compound & space group & method & remark & energy of mixing ΔE$_{mix}$ (reference states: Sr$_3$CdGe$_4$Si and Ba$_3$CdGe$_4$Si, both in space group Cm) [meV per atom] \\
\hline
BaCdGe$_4$SiSr$_2$ & #8 & BLYP & doubtful: it includes the strain energy of another functional's geometry & 7.724 \\